{"formula": "Ti occupying Al sites at a symmetric tilt boundary in CsCl-type RuAl (Σ = 5, boundary plane (210), tilt axis [001])", "case": "0.84 solutes per nm² of boundary", "xc": "r²SCAN", "remark": "the solute's site lies off the boundary plane", "shortest Ti-Ru distance [Å]": 2.57, "shortest Ti-Al distance [Å]": 2.84, "expansion normal to the boundary, relative to the clean one [Å]": 0.02}